NaHoCl4 in P-1 | r2SCAN+rVV10 | average volume per atom 24.1 A^3/atom
orthorhombic MgGeN2 in Pna21 | DFT (r2SCAN) | average volume per atom 11.7 A^3/atom
SrMnO2 in P2/c | DFT (r2SCAN) | average volume per atom 14.8 A^3/atom
Mg2Si2As3P in C2 | DFT (r2SCAN) | average volume per atom 22.7 A^3/atom
chalcopyrite MgSiAs2 in I-42d | r2SCAN+rVV10 | average volume per atom 23.2 A^3/atom
LaGaTe2 in R-3m | r2SCAN+rVV10 | average volume per atom 33.9 A^3/atom
ZnCo2O3(O2) in C2/m | DFT (r2SCAN) | average volume per atom 10.0 A^3/atom
Fe6GaAl5 in Cmmm | DFT (r2SCAN) | average volume per atom 12.8 A^3/atom
tetragonal Heusler Rh2FeSn | OFR2 | average volume per atom 14.7 A^3/atom
Mg6Ge2Si in Immm | DFT (r2SCAN) | average volume per atom 21.4 A^3/atom
Sc4Cu2O in I4/mmm | DFT (r2SCAN) | average volume per atom 17.2 A^3/atom
ScAl2CON in R-3m | DFT (r2SCAN) | average volume per atom 11.1 A^3/atom
ScSn in Fm-3m | DFT (r2SCAN) | average volume per atom 25.7 A^3/atom
Cu2MnGeTe4 in I-42m | DFT (r2SCAN) | average volume per atom 27.9 A^3/atom
Ruddlesden–Popper Sr3V2O7 in I4/mmm | r2SCANh | average volume per atom 12.5 A^3/atom
Ni3In in P63/mmc | DFT (r2SCAN) | average volume per atom 12.7 A^3/atom
ABW-type RbAlSiO4 | DFT (r2SCAN) | average volume per atom 15.3 A^3/atom
LiCrSnO4 in Imma | hybrid DFT (HSE06) | average volume per atom 11.2 A^3/atom
Co(NO3)2·2H2O in P2_1/c | r2SCAN+U+rVV10 | average volume per atom 9.3 A^3/atom
Fe3Co4Ga in P4/mmm | DFT (PBEsol) | average volume per atom 11.1 A^3/atom
Rb3AlO3 in C2/m | DFT (r2SCAN) | average volume per atom 19.4 A^3/atom
MoIr7 in Fm-3m | DFT (r2SCAN) | average volume per atom 14.3 A^3/atom
GdGaSn2 in P4/mmm | DFT (r2SCAN) | average volume per atom 23.9 A^3/atom
Mn5CuGa4 in P4/mmm | DFT (r2SCAN) | average volume per atom 14.1 A^3/atom